Q: What does r²SCAN give for B2 MnPd in Pm-3m, no. 221 (uniaxially strained by +2% along [001])?
A: The density of states within about 0.4 eV of the Fermi energy is 0.460 states/eV per atom, the maximum local spin moment is 4.165 μB, the energy difference ΔE with respect to the unstrained lattice is -2.389 meV atom⁻¹ and the stress along the uniaxial loading direction (positive for tension) is -2.371 GPa.
In experiments on unstrained MnPd (P4/mmm), the ordered moment is 4.4 μB (for Mn, neutron diffraction).